DFT results

reaction MoH((CH3)3CN)2Cl* + H* → Mo((CH3)3CN)2Cl* + H2* on Mo(110) by optB88-vdW//rev-vdW-DF2 (remark: this method puts whole depositions too far uphill; a ligand is bound by another atom than usual) → Δ<sub>r</sub>E for separately adsorbed species 1.32 eV